DFT results

Within HSE06 on r2SCAN geometries, an O atom (bonded to 3 In and 1 Zn at 1.97 to 2.45 Å) in InGaZnO₄ (amorphous, quench rate = 3 K/ps) (melt-quench model no. 8, without defects) (remark: such values missed their lab check; a learned potential made the glass; the sign means little, as η is near 1) is found to have a ¹⁷O quadrupole coupling constant (C_Q) of 2.00 MHz.